Calculated properties

At the r²SCAN+rVV10 level, a shorted capacitor of wurtzite AlN (0001) between Ni(111) electrodes (8 cation planes thick, fcc Ni strained to fit the film, abrupt single-domain model, planes counted from the interface that the polarization points away from) (remark: not checked against measurements) shows an average Bader charge of the cations in cation plane 1 of 2.39 e, an average Bader charge of the cations in cation plane 2 of 2.40 e, an average Bader charge of the cations in cation plane 3 of 2.40 e, an average Bader charge of the cations in cation plane 4 of 2.40 e, an average Bader charge of the cations in cation plane 5 of 2.40 e and an average Bader charge of the cations in cation plane 6 of 2.40 e.

At the r²SCAN+rVV10 level, a shorted metal-insulator-metal capacitor with TiN(110) electrodes and a wurtzite AlN(0001) dielectric (8 cation layers thick, TiN (NaCl structure) strained to the film's in-plane lattice, single-domain state, abrupt interfaces, layer 1 on the negative bound-charge side) (remark: not checked against measurements; the electrode is strained by up to 6.0%) shows an average Bader charge of the cations in cation plane 1 of 2.39 e, an average Bader charge of the cations in cation plane 2 of 2.40 e, an average Bader charge of the cations in cation plane 3 of 2.40 e, an average Bader charge of the cations in cation plane 4 of 2.40 e, an average Bader charge of the cations in cation plane 5 of 2.40 e and an average Bader charge of the cations in cation plane 6 of 2.40 e.

At the r²SCAN+rVV10 level, (001)-oriented polar orthorhombic Hf0.5Zr0.5O2 (space group Pca2_1) between short-circuited (110)-oriented molybdenum electrodes (8 cation planes thick, ordered alloy, bcc Mo strained to fit the film, abrupt single-domain model, polarization counted from cubic fluorite, with 1/2 O added for each outermost cation at its top interface, polarized away from the top interface, planes counted from the interface that the polarization points away from) (remark: not checked against measurements) shows an average Bader charge of the cations in cation plane 1 of 2.59 e, an average Bader charge of the cations in cation plane 2 of 2.67 e, an average Bader charge of the cations in cation plane 3 of 2.67 e, an average Bader charge of the cations in cation plane 4 of 2.67 e, an average Bader charge of the cations in cation plane 5 of 2.67 e and an average Bader charge of the cations in cation plane 6 of 2.67 e.

At the r²SCAN+rVV10 level, a shorted capacitor of wurtzite AlN (0001) between W(110) electrodes (8 cation planes thick, bcc W strained to fit the film, abrupt single-domain model, polarized from bottom to top, with one N moved from the film's outermost layer into the electrode at the bottom interface, one per 42 Å², neutral cell, planes counted from the interface that the polarization points away from) (remark: not checked against measurements) shows an average Bader charge of the cations in cation plane 1 of 2.10 e, an average Bader charge of the cations in cation plane 2 of 2.40 e, an average Bader charge of the cations in cation plane 3 of 2.40 e, an average Bader charge of the cations in cation plane 4 of 2.40 e, an average Bader charge of the cations in cation plane 5 of 2.40 e and an average Bader charge of the cations in cation plane 6 of 2.40 e.

At the r²SCAN+rVV10 level, a shorted capacitor of polar (Pca21) Hf0.5Zr0.5O2 (111) between Ru(0001) electrodes (6 cation planes thick, ordered alloy, hcp Ru strained to fit the film, abrupt single-domain model, polarization counted from cubic fluorite, with Nb in place of all the outermost cations and 1/2 O added for each outermost cation at its top interface, polarized toward the top interface, planes counted from the interface that the polarization points away from) (remark: not checked against measurements; the film became distorted at an interface) shows an average Bader charge of the cations in cation plane 1 of 2.57 e, an average Bader charge of the cations in cation plane 2 of 2.67 e, an average Bader charge of the cations in cation plane 3 of 2.67 e, an average Bader charge of the cations in cation plane 4 of 2.68 e, an average Bader charge of the cations in cation plane 5 of 2.67 e and an average Bader charge of the cations in cation plane 6 of 2.57 e.

At the r²SCAN+rVV10 level, a short-circuited Al(001)/PbZr0.5Ti0.5O3(001)/Al(001) capacitor with a tetragonal P4mm film (17 cation planes thick, ending in (Zr,Ti)O2, ordered alloy, fcc Al strained to fit the film, abrupt single-domain model, planes counted from the interface that the polarization points away from) (remark: not checked against measurements) shows an average Bader charge of the cations in cation plane 1 of 2.35 e, an average Bader charge of the cations in cation plane 2 of 1.39 e, an average Bader charge of the cations in cation plane 3 of 2.44 e, an average Bader charge of the cations in cation plane 4 of 1.39 e, an average Bader charge of the cations in cation plane 5 of 2.45 e and an average Bader charge of the cations in cation plane 6 of 1.39 e.

At the r²SCAN+rVV10 level, the NbN/Al0.75Y0.25N/NbN stack in short circuit ((0001)-oriented wurtzite film, Nb-terminated (111) electrodes) (single-domain ordered alloy film of 8 cation planes, less abundant cation in zigzag chains, atomically sharp contacts to rock-salt NbN strained to the film, first plane at the interface P points away from) (remark: not checked against measurements; the electrode is strained by up to 7.4%; an electrode reconstructed) shows an average Bader charge of the cations in cation plane 1 of 2.26 e, an average Bader charge of the cations in cation plane 2 of 2.27 e, an average Bader charge of the cations in cation plane 3 of 2.28 e, an average Bader charge of the cations in cation plane 4 of 2.28 e, an average Bader charge of the cations in cation plane 5 of 2.28 e and an average Bader charge of the cations in cation plane 6 of 2.28 e.